Simulation summary

CHOH* on CH2CHCH2-precovered Rh(211), 2.8 CH2CHCH2 nm⁻², 1.07 nm² cell by rev-vdW-DF2 -> minimum adsorbate–surface C–Rh distance 2.04 Å, carbon–hydrogen bond length in the adsorbate 1.11 Å, carbon–oxygen bond length in the adsorbate 1.36 Å, oxygen–hydrogen bond length in the adsorbate 1.00 Å